Computed values

* Al2C2Ta3Zr (space group P3m1), v_{Zr}⁰, 32-atom cell: HSE density of states within about 0.4 eV of the Fermi energy 0.247 states/eV per atom
* CF2N2Sr2 (11-20) surface (space group P-3m1), 4.0 Å film: HSE mean NN distance 1.879 Å, separation of the film's two opposite outermost atomic planes 2.128 Å, shortest nearest-neighbor distance 1.224 Å
* MnNi5RhTa (space group Pmmm): r2SCAN+rVV10 (remark: doubtful: it includes the strain energy of another functional's geometry) formation energy per atom -0.30 eV/atom
* In2ScPd3 (space group P4/mmm): LAK density of states within about 0.4 eV of the Fermi energy 0.415 states/eV per atom
* HfTa2C2 (space group Immm), neutral Ta-on-Hf antisite, 35-atom cell: r2SCAN+SOC density of states within about 0.4 eV of the Fermi energy 0.305 states/eV per atom
* Au2BaGaSi (space group Cmme), Pd_{Au} (4-fold site), 1 in 12: HSE substitution energy E_sub -0.72 eV
* AsRh2SiSr (100) surface (space group I4mm), 4.1 Å film: r2SCAN+D3(BJ) (remark: doubtful) density of states within about 0.2 eV of the Fermi energy 0.504 states/eV per atom
* Hf5Te4 (space group I4/m), Ba_{Hf} (12-fold site), 1 in 15: r²SCAN density of states within about 0.4 eV of the Fermi energy 0.574 states/eV per atom
* RuPtNi2 (space group P4/mmm), (110) surface, 5.6 Å film: HSE (remark: doubtful: it includes the strain energy of another functional's geometry) surface energy 2.54 J/m2
* Cs2Se4SrZn2 (space group C2/m): WC calculated band gap Eg 1.82 eV
* Mn3SiTi2 (10-10) surface (space group P63/mmc), 4.1 Å film: PBEsol+SOC surface energy 3.01 J/m2
* AsGa4N2Sb (space group P-4m2), Te_{Sb}, 1 in 4: GGA-PBEsol (remark: doubtful) substitution energy E_sub -0.13 eV
* Hf4Ru5Sn (101) surface (space group P4/mmm), 9.5 Å film: HSE (remark: doubtful: it includes the strain energy of another functional's geometry) surface energy 2.88 J/m2
* CuMg2Y2 (space group C2/c), v_{Mg}⁰, 30-atom cell, from the pure elements: HSE (remark: doubtful: it includes the strain energy of another functional's geometry) E_f 1.29 eV
* Cd3InO6Sc (space group R3m), Zn_{In}, 1 in 4: WC (remark: doubtful: it includes the strain energy of another functional's geometry) substitution energy E_sub 2.60 eV
* LiO6RuScTi (space group P21): r²SCAN (remark: doubtful: the cell and its end members may not have kept one structure) energy relative to the composition-weighted average of LiScTi2O6 and LiScRu2O6 in their Pmc21 forms 3.519 meV/atom
* Al3InTe4 (space group P63mc), Si_{Al} (site 2 of 3), 1 in 18: r2SCAN+D3(BJ) (remark: doubtful: the moment doesn't fit the electron count, so bands are partly filled on this k-mesh) cell spin magnetic moment 0.556 μ_B, largest local spin magnetic moment μ_spin 0.047 μ_B
* Al6Ta5 (space group Cmmm): r²SCAN density of states within about 0.4 eV of the Fermi energy 0.478 states/eV per atom
* B2Ba2MgS6 (space group C2/m): DFT-LDA (remark: doubtful: it includes the strain energy of another functional's geometry) formation energy per atom -1.37 eV/atom
* Ti5Hf2C2N5 (space group P-1), neutral N vacancy (next to 6 Ti), 28-atom cell, from the pure elements: MACE-MPA-0 (machine-learned potential) E_f 3.27 eV
* AsCuGeZr (space group P4/nmm), Si_{Ge}, 12.5% Si: DFT-LDA density of states within about 0.4 eV of the Fermi energy 0.191 states/eV per atom
* AlAu2 (010) surface (space group Cmc21), 17.7 Å film: HISS (remark: doubtful: it includes the strain energy of another functional's geometry) surface energy 1.27 J/m2
* LaRuSn (001) surface (space group C2/m), 5.0 Å film: GGA-PBEsol density of states within about 0.2 eV of the Fermi energy 0.328 states/eV per atom
* Mg5ZnN4 (space group Pmmn), S substituting for N (6-fold site), 1 in 16: r²SCAN calculated maximum gap around the Fermi energy 1.350 eV, calculated occupied-unoccupied gap 0.000 eV
* AuSn3Sr2Zn4 (space group C222): r2SCAN+rVV10 density of states within about 0.4 eV of the Fermi energy 0.298 states/eV per atom
* Fe8Hf3Mo (space group Cm), v_{Fe}⁰ (site 2 of 4), 36-atom cell: GGA-PBEsol average outward displacement of the defect's nearest neighbors -0.020 Å, largest atomic shift in the host crystal 0.040 Å
* SrHSBr (space group P63mc), (11-20) surface, 11.7 Å film: rev-vdW-DF2 calculated band gap Eg 3.44 eV
* AuBa2Si (space group R3m), Si_{Au}⁰, 28-atom cell: HSEsol density of states within about 0.4 eV of the Fermi energy 0.478 states/eV per atom
* IrCo5 (space group Cm): SevenNet-0 (machine-learned potential) frequency of the lowest Γ-point optical mode (negative values denote imaginary frequencies) 98.37 cm^-1
* Cs4HgP2 (space group R-3m): SevenNet-l3i5 (machine-learned potential) bulk modulus B0 9 GPa
* Sr4PbS5 (space group I4/m), (110) surface, 6.7 Å film: HSE calculated smallest direct gap 3.112 eV
* Ag3Ga2AlS6 (space group I-4): SOGGA (remark: doubtful: it includes the strain energy of another functional's geometry) formation energy per atom -0.56 eV/atom